Relaxed structures from a DFT study of interstitial Na at the Cd core of the 30° Shockley partial in CdTe (F-43m)

They can include metastable forms and reference structures, such as a clean host or a free molecule. Learned potentials proposed many of the starting structures, and made any amorphous part.

The defect in the dipole's cell (Cd288NaTe288, charge -1), relaxed in r2SCAN:
577
Lattice="24.8616 -22.7179 1.0841 23.4425 22.7179 -1.3517 0 0 18.5481" pbc="T T T"
Cd 33.174 11.873 -0.672
Cd 30.545 8.052 -0.561
Te 30.516 10.882 -0.56
Te 27.882 7.092 -0.472
Cd 22.481 8.003 -0.46
Te 22.472 10.848 -0.489
Cd 17.081 11.756 -0.548
Cd 25.148 11.805 -0.494
Te 17.12 14.615 -0.533
Te 25.168 14.645 -0.457
Cd 19.814 15.543 -0.453
Cd 27.846 15.616 -0.504
Te 19.887 18.392 -0.352
Te 27.893 18.45 -0.411
Cd 22.577 19.369 -0.347
Cd 25.513 0.474 -0.161
Cd 17.44 0.378 -0.062
Te 20.355 -4.249 0.128
Cd 23.014 -3.307 0.056
Cd 31.117 -3.334 0.078
Te 36.608 -4.173 0.171
Cd 36.599 -7.054 0.306
Cd 15.041 -3.247 0.348
Te 17.764 -8.038 0.351
Cd 12.414 -7.076 0.619
Cd 39.317 -3.395 0.635
Te 9.733 -8.03 0.734
Te 12.396 -4.279 0.695
Cd 7.132 -3.275 0.855
Te 47.647 -0.506 0.901
Te 39.598 -0.499 1.002
Te 7.235 -0.442 0.972
Cd 45.02 0.483 1.016
Cd 4.6 0.508 1.1
Te 4.866 3.342 1.335
Cd 7.59 4.263 1.342
Cd 39.946 4.364 1.354
Te 7.651 7.116 1.443
Te 39.918 7.168 1.414
Te 13.113 3.181 1.617
Te 37.247 3.45 1.589
Cd 10.369 7.992 1.552
Cd 34.523 8.139 1.619
Te 34.524 10.949 1.641
Cd 13.065 11.803 1.634
Te 15.756 7.04 1.73
Cd 15.771 4.173 1.781
Cd 31.931 4.292 1.823
Te 31.889 7.117 1.765
Cd 18.436 7.976 1.819
Cd 26.519 8.034 1.842
Te 18.439 10.833 1.778
Te 26.498 10.87 1.824
Cd 21.122 11.771 1.833
Cd 29.169 11.835 1.76
Te 29.177 14.665 1.807
Te 21.255 3.305 1.924
Te 29.299 3.301 1.937
Cd 23.921 4.244 1.946
Te 23.85 7.083 1.865
Te 21.155 14.619 1.866
Cd 23.837 15.58 1.871
Cd 26.582 19.402 1.921
Cd 13.592 0.309 1.99
Cd 37.265 0.7 1.963
Te 23.898 18.421 1.965
Cd 29.52 0.475 2.126
Te 26.869 -0.486 2.163
Te 34.829 -0.525 2.157
Cd 21.493 0.476 2.157
Te 18.859 -0.486 2.252
Te 24.382 -4.253 2.378
Te 32.492 -4.259 2.428
Cd 27.053 -3.319 2.363
Te 21.717 -19.405 2.54
Cd 24.404 -18.438 2.461
Te 24.472 -15.601 2.541
Cd 27.159 -14.65 2.508
Te 27.176 -11.808 2.527
Cd 29.864 -10.876 2.539
Te 21.782 -8.028 2.545
Te 29.85 -8.028 2.491
Cd 24.454 -7.087 2.483
Cd 32.54 -7.117 2.543
Cd 35.194 -3.384 2.485
Cd 19.003 -3.309 2.452
Cd 19.164 -14.626 2.633
Te 35.241 -11.857 2.617
Cd 21.817 -10.857 2.574
Te 37.938 -8.04 2.642
Te 16.367 -4.288 2.632
Te 19.141 -11.806 2.674
Cd 16.417 -7.098 2.677
Cd 13.769 -10.855 2.852
Te 13.75 -8.043 2.919
Cd 40.637 -7.152 2.864
Te 40.692 -4.284 2.954
Cd 43.408 -3.374 3.042
Cd 11.121 -3.276 3.041
Cd 8.406 -7.069 3.059
Te 8.436 -4.251 3.154
Te 11.187 -0.471 3.334
Te 43.597 -0.521 3.268
Cd 8.579 0.541 3.272
Cd 40.998 0.535 3.345
Te 3.291 -0.475 3.421
Cd 0.651 0.487 3.499
Te 41.185 3.338 3.662
Te 8.945 3.351 3.668
Cd 38.583 8.11 3.749
Cd 11.716 4.184 3.865
Cd 35.843 4.413 3.91
Te 11.697 7.052 3.894
Te 35.892 7.21 3.917
Cd 14.394 7.962 4.044
Te 14.402 10.836 3.968
Cd 33.17 11.887 3.964
Te 17.207 3.285 4.143
Cd 30.529 8.069 4.08
Te 30.512 10.896 4.076
Cd 17.085 11.772 4.092
Cd 25.154 11.803 4.15
Te 17.118 14.632 4.103
Cd 27.851 15.613 4.138
Te 33.268 3.321 4.153
Cd 19.877 4.223 4.238
Cd 27.936 4.263 4.242
Te 19.812 7.071 4.151
Te 27.873 7.096 4.162
Cd 22.49 8.005 4.187
Te 22.477 10.849 4.154
Te 25.173 14.642 4.185
Cd 19.811 15.561 4.18
Te 27.899 18.446 4.228
Te 25.284 3.302 4.277
Te 19.876 18.411 4.277
Cd 22.571 19.375 4.288
Cd 33.441 0.51 4.441
Te 14.902 -0.503 4.501
Te 22.847 -0.484 4.484
Te 30.83 -0.507 4.475
Cd 25.491 0.472 4.455
Cd 17.522 0.474 4.579
Cd 28.409 -18.436 4.747
Te 28.417 -4.26 4.696
Cd 23.018 -3.312 4.691
Cd 31.099 -3.341 4.733
Te 25.712 -19.395 4.777
Te 28.489 -15.592 4.825
Cd 25.83 -10.869 4.845
Te 25.804 -8.03 4.806
Cd 28.484 -7.102 4.804
Te 20.362 -4.263 4.769
Te 36.619 -4.211 4.844
Cd 20.433 -18.427 4.873
Te 20.465 -15.599 4.949
Cd 31.19 -14.664 4.852
Cd 23.147 -14.645 4.864
Te 23.15 -11.811 4.891
Te 31.212 -11.812 4.862
Cd 33.913 -10.907 4.939
Te 33.912 -8.039 4.873
Cd 20.428 -7.087 4.867
Cd 15.025 -3.281 4.949
Cd 17.797 -10.865 5.002
Te 17.766 -8.047 4.99
Cd 36.599 -7.091 4.955
Te 15.116 -11.794 5.16
Cd 12.419 -7.085 5.256
Cd 39.323 -3.368 5.275
Te 9.732 -8.017 5.371
Te 12.393 -4.279 5.354
Cd 7.138 -3.282 5.487
Te 47.583 -0.497 5.519
Te 39.564 -0.493 5.613
Te 7.259 -0.448 5.601
Cd 44.934 0.469 5.602
Cd 4.625 0.507 5.745
Cd 12.494 0.306 5.832
Te 4.881 3.34 5.977
Cd 7.609 4.255 6.002
Cd 39.937 4.372 6.007
Te 7.658 7.108 6.09
Te 39.916 7.179 6.061
Te 13.03 3.174 6.185
Te 37.226 3.53 6.225
Cd 10.379 7.967 6.236
Cd 34.52 8.145 6.238
Cd 37.189 0.777 6.254
Te 34.524 10.956 6.268
Cd 13.062 11.798 6.277
Cd 15.741 4.081 6.439
Te 15.733 6.979 6.372
Te 31.882 7.129 6.394
Te 18.428 10.818 6.414
Cd 29.172 11.829 6.409
Te 29.177 14.659 6.45
Cd 31.907 4.307 6.46
Te 23.86 7.078 6.508
Cd 18.404 7.955 6.459
Cd 26.529 8.027 6.492
Te 26.502 10.864 6.466
Cd 21.11 11.768 6.469
Te 21.148 14.619 6.497
Cd 23.83 15.581 6.506
Te 21.269 3.3 6.572
Te 29.278 3.303 6.565
Cd 23.935 4.238 6.6
Te 23.895 18.423 6.597
Cd 26.581 19.401 6.556
Te 34.821 -0.519 6.745
Te 26.805 -0.498 6.795
Cd 21.517 0.47 6.802
Cd 29.438 0.475 6.753
Te 18.879 -0.479 6.888
Te 24.37 -4.259 7.019
Cd 27.041 -3.328 7.005
Cd 24.392 -18.442 7.102
Cd 27.152 -14.653 7.144
Te 29.848 -8.031 7.128
Cd 24.446 -7.092 7.123
Te 32.487 -4.256 7.07
Cd 35.187 -3.374 7.139
Cd 18.989 -3.307 7.073
Te 21.709 -19.418 7.182
Te 24.466 -15.605 7.177
Te 27.173 -11.81 7.164
Cd 21.815 -10.858 7.215
Cd 29.86 -10.878 7.176
Te 21.775 -8.03 7.188
Cd 32.537 -7.114 7.182
Cd 19.16 -14.622 7.281
Te 35.244 -11.876 7.267
Te 19.139 -11.802 7.316
Te 37.941 -8.051 7.291
Cd 16.419 -7.082 7.307
Te 16.355 -4.276 7.263
Cd 13.77 -10.851 7.493
Cd 40.633 -7.136 7.502
Te 13.754 -8.04 7.558
Te 40.682 -4.275 7.597
Cd 8.404 -7.074 7.705
Cd 43.394 -3.359 7.679
Cd 11.084 -3.216 7.673
Te 8.424 -4.258 7.796
Te 43.57 -0.512 7.894
Cd 8.651 0.434 7.916
Te 3.272 -0.473 8.043
Cd 40.937 0.492 8.005
Cd 0.622 0.482 8.108
Te 11.239 -0.484 8.163
Te 8.929 3.288 8.319
Te 41.162 3.315 8.302
Cd 38.576 8.111 8.402
Cd 11.702 4.042 8.526
Te 11.706 6.958 8.549
Te 35.876 7.25 8.548
Cd 35.822 4.453 8.552
Te 14.396 10.826 8.607
Cd 33.178 11.871 8.607
Cd 14.375 7.952 8.67
Cd 30.548 8.051 8.738
Te 30.518 10.881 8.721
Cd 17.079 11.77 8.724
Te 17.114 14.63 8.736
Te 17.195 3.233 8.788
Te 33.245 3.343 8.769
Te 19.808 7.06 8.78
Te 27.886 7.085 8.81
Cd 22.485 8 8.82
Te 22.475 10.846 8.787
Cd 25.151 11.803 8.786
Te 25.17 14.642 8.82
Cd 19.805 15.564 8.813
Cd 27.848 15.614 8.775
Te 25.305 3.298 8.929
Cd 19.849 4.208 8.867
Cd 27.965 4.251 8.905
Te 19.872 18.412 8.907
Te 27.895 18.447 8.865
Cd 22.564 19.378 8.919
Te 14.865 -0.556 8.968
Cd 33.357 0.529 8.97
Te 22.86 -0.479 9.141
Te 30.758 -0.516 9.074
Cd 25.514 0.468 9.134
Cd 17.448 0.378 9.217
Te 28.408 -4.268 9.332
Cd 23.011 -3.31 9.332
Te 25.706 -19.401 9.412
Cd 28.403 -18.44 9.379
Te 25.799 -8.037 9.443
Cd 28.478 -7.108 9.441
Te 20.351 -4.251 9.403
Cd 31.091 -3.338 9.378
Cd 20.396 -18.444 9.507
Te 28.482 -15.596 9.46
Cd 23.139 -14.653 9.502
Cd 31.179 -14.662 9.484
Te 23.147 -11.818 9.528
Te 31.209 -11.811 9.497
Cd 25.827 -10.875 9.483
Te 33.913 -8.032 9.508
Cd 20.424 -7.076 9.508
Te 36.637 -4.204 9.474
Te 20.461 -15.612 9.586
Cd 17.795 -10.855 9.642
Cd 33.907 -10.892 9.568
Te 17.762 -8.037 9.626
Cd 36.6 -7.072 9.593
Cd 15.044 -3.247 9.624
Te 15.118 -11.789 9.799
Cd 12.416 -7.077 9.894
Cd 39.339 -3.28 9.918
Te 9.736 -8.031 10.01
Te 12.399 -4.28 9.97
Cd 7.134 -3.278 10.132
Te 47.582 -0.495 10.147
Te 7.235 -0.445 10.246
Cd 44.928 0.465 10.219
Te 39.489 -0.453 10.258
Cd 4.601 0.506 10.371
Te 4.869 3.34 10.613
Cd 7.591 4.262 10.618
Cd 39.854 4.336 10.635
Te 7.651 7.115 10.719
Te 39.916 7.156 10.696
Te 37.182 3.473 10.784
Cd 10.369 7.991 10.828
Te 13.114 3.181 10.892
Cd 34.536 8.132 10.903
Te 34.527 10.946 10.917
Cd 13.063 11.809 10.915
Te 15.756 7.041 11.006
Te 31.903 7.098 11.047
Te 18.437 10.838 11.047
Cd 29.175 11.831 11.044
Cd 15.772 4.173 11.055
Cd 31.968 4.264 11.147
Te 23.857 7.08 11.143
Cd 18.436 7.98 11.09
Cd 26.529 8.028 11.127
Te 26.503 10.866 11.102
Cd 21.119 11.779 11.102
Te 21.15 14.626 11.128
Te 29.179 14.662 11.085
Cd 23.832 15.587 11.14
Te 34.651 -0.569 11.227
Te 21.263 3.304 11.204
Te 29.321 3.291 11.225
Cd 23.931 4.24 11.234
Te 23.89 18.428 11.23
Cd 26.575 19.405 11.19
Cd 13.593 0.309 11.264
Cd 21.505 0.476 11.445
Cd 29.538 0.461 11.449
Te 18.869 -0.484 11.532
Te 26.875 -0.486 11.458
Cd 37.161 0.706 11.486
Cd 27.047 -3.319 11.641
Cd 24.378 -18.447 11.734
Te 24.376 -4.255 11.654
Te 32.464 -4.293 11.704
Cd 19.006 -3.308 11.729
Cd 35.146 -3.337 11.72
Te 21.697 -19.421 11.814
Te 24.463 -15.61 11.813
Cd 27.149 -14.66 11.782
Te 27.167 -11.818 11.802
Cd 29.855 -10.891 11.815
Te 21.779 -8.03 11.821
Te 29.834 -8.047 11.765
Cd 24.451 -7.088 11.76
Cd 32.522 -7.138 11.82
Cd 19.151 -14.63 11.913
Te 35.242 -11.859 11.894
Te 19.14 -11.808 11.95
Cd 21.814 -10.859 11.851
Te 37.939 -8.038 11.931
Te 16.369 -4.286 11.908
Cd 16.418 -7.097 11.954
Cd 13.77 -10.854 12.133
Cd 40.633 -7.13 12.135
Te 13.752 -8.041 12.195
Te 40.694 -4.273 12.224
Cd 8.41 -7.076 12.337
Cd 43.402 -3.351 12.314
Cd 11.122 -3.278 12.316
Te 8.438 -4.256 12.43
Te 43.594 -0.511 12.528
Cd 8.578 0.54 12.546
Te 11.186 -0.472 12.606
Cd 40.916 0.406 12.606
Te 3.271 -0.471 12.681
Cd 0.623 0.485 12.734
Te 41.136 3.262 12.912
Te 8.945 3.35 12.944
Cd 38.583 8.111 13.022
Cd 11.715 4.184 13.14
Cd 35.932 4.408 13.145
Te 11.697 7.052 13.17
Te 35.898 7.217 13.206
Te 14.401 10.838 13.246
Cd 33.179 11.873 13.247
Cd 14.393 7.964 13.319
Te 17.206 3.285 13.417
Te 33.35 3.277 13.43
Te 19.811 7.073 13.422
Te 27.89 7.087 13.443
Cd 30.553 8.052 13.364
Te 22.475 10.853 13.423
Te 30.52 10.882 13.356
Cd 17.085 11.773 13.362
Cd 25.152 11.807 13.42
Te 17.118 14.63 13.37
Cd 19.809 15.559 13.449
Cd 27.848 15.617 13.409
Cd 19.876 4.226 13.51
Cd 27.967 4.252 13.532
Cd 22.489 8.009 13.456
Te 25.169 14.647 13.454
Te 19.879 18.406 13.541
Te 27.893 18.45 13.498
Te 25.307 3.302 13.561
Cd 22.569 19.378 13.558
Cd 33.599 0.429 13.673
Te 14.9 -0.503 13.775
Te 22.87 -0.477 13.771
Te 30.91 -0.485 13.775
Cd 25.522 0.472 13.76
Cd 17.52 0.474 13.852
Te 25.704 -19.398 14.045
Cd 28.4 -18.436 14.019
Te 20.368 -4.259 14.046
Te 28.42 -4.256 13.969
Cd 23.023 -3.307 13.97
Cd 31.099 -3.318 14.001
Cd 20.354 -18.462 14.13
Te 28.488 -15.592 14.098
Cd 23.134 -14.657 14.135
Cd 31.189 -14.661 14.127
Te 31.216 -11.808 14.136
Cd 25.826 -10.871 14.12
Te 25.805 -8.031 14.081
Te 33.926 -8.029 14.144
Cd 20.431 -7.084 14.144
Cd 28.485 -7.097 14.078
Te 36.631 -4.145 14.085
Cd 37.257 0.796 14.141
Te 20.459 -15.625 14.216
Te 23.148 -11.82 14.165
Cd 33.918 -10.895 14.213
Cd 36.598 -7.018 14.219
Cd 15.025 -3.281 14.224
Cd 17.8 -10.862 14.277
Te 17.77 -8.044 14.266
Te 15.123 -11.79 14.437
Cd 12.418 -7.086 14.531
Cd 39.358 -3.314 14.55
Te 9.735 -8.028 14.65
Te 12.393 -4.28 14.63
Cd 7.135 -3.282 14.758
Te 47.606 -0.496 14.783
Cd 44.956 0.467 14.834
Te 7.248 -0.448 14.869
Cd 4.611 0.508 15.005
Te 39.734 -0.512 15.059
Cd 12.492 0.305 15.105
Te 4.878 3.341 15.246
Cd 39.9 4.354 15.227
Cd 7.606 4.257 15.275
Te 39.935 7.166 15.325
Te 7.657 7.111 15.364
Te 13.029 3.173 15.459
Te 37.24 3.458 15.506
Cd 10.379 7.972 15.509
Cd 34.54 8.121 15.531
Cd 13.058 11.817 15.547
Te 15.732 6.978 15.645
Te 34.53 10.937 15.555
Cd 15.738 4.081 15.711
Cd 31.982 4.261 15.711
Te 31.905 7.096 15.676
Cd 18.402 7.955 15.729
Te 18.428 10.817 15.685
Te 26.5 10.868 15.736
Cd 21.109 11.768 15.74
Cd 29.172 11.83 15.676
Te 29.174 14.66 15.72
Te 21.268 3.304 15.843
Te 23.858 7.083 15.778
Cd 26.529 8.031 15.756
Te 21.147 14.618 15.768
Cd 23.829 15.583 15.777
Cd 26.579 19.405 15.828
Te 29.33 3.299 15.852
Cd 23.933 4.243 15.866
Te 23.893 18.426 15.869
Te 35.1 -0.374 16.044
Te 26.878 -0.482 16.089
Cd 21.514 0.474 16.073
Cd 29.533 0.469 16.058
Te 18.878 -0.478 16.161
Te 24.383 -4.25 16.296
Te 32.524 -4.226 16.326
Cd 18.99 -3.306 16.348
Cd 27.054 -3.316 16.278
Cd 35.189 -3.211 16.343
Te 21.691 -19.419 16.436
Cd 24.375 -18.444 16.364
Te 24.467 -15.605 16.447
Cd 27.152 -14.648 16.416
Te 27.179 -11.804 16.437
Cd 29.866 -10.864 16.447
Te 29.865 -8.015 16.399
Cd 24.454 -7.084 16.397
Cd 32.554 -7.083 16.442
Cd 19.171 -14.623 16.54
Te 35.244 -11.87 16.542
Cd 21.821 -10.854 16.487
Te 21.783 -8.026 16.463
Te 16.355 -4.276 16.537
Te 19.147 -11.803 16.588
Te 37.935 -8.03 16.552
Cd 16.418 -7.082 16.581
Cd 13.77 -10.852 16.764
Te 13.754 -8.04 16.834
Cd 40.64 -7.16 16.778
Te 40.699 -4.302 16.872
Cd 11.081 -3.216 16.945
Cd 8.402 -7.074 16.976
Cd 43.409 -3.406 16.959
Te 8.421 -4.258 17.068
Te 43.774 -0.569 17.219
Cd 8.642 0.434 17.183
Te 3.277 -0.47 17.315
Cd 41.222 0.488 17.262
Na 37.815 0.958 17.265
Te 11.23 -0.484 17.434
Cd 0.628 0.487 17.378
Te 8.927 3.289 17.591
Te 41.174 3.314 17.556
Cd 38.593 8.111 17.644
Cd 11.699 4.042 17.799
Cd 35.857 4.427 17.783
Te 11.705 6.958 17.822
Te 35.903 7.221 17.853
Cd 14.374 7.952 17.941
Te 14.394 10.828 17.873
Te 17.192 3.233 18.06
Te 33.293 3.319 18.074
Cd 19.844 4.21 18.136
Te 19.805 7.061 18.052
Te 14.857 -0.557 18.238
Cd 33.539 0.491 18.247
Te 25.304 3.304 18.193
Cd 27.962 4.259 18.151
Te 22.862 -0.476 18.408
Te 30.905 -0.495 18.389
Cd 28.401 -18.437 18.648
Te 28.433 -4.252 18.605
Te 25.703 -19.396 18.676
Te 28.484 -15.592 18.732
Te 25.813 -8.027 18.716
Cd 28.493 -7.095 18.711
Cd 20.417 -18.437 18.772
Cd 31.18 -14.655 18.757
Cd 23.151 -14.649 18.774
Te 23.155 -11.813 18.802
Te 31.212 -11.802 18.769
Cd 25.835 -10.866 18.756
Cd 33.909 -10.881 18.841
Te 33.916 -8.018 18.777
Cd 20.426 -7.075 18.78
Te 20.471 -15.608 18.856
Cd 17.799 -10.856 18.91
Te 15.121 -11.792 19.071
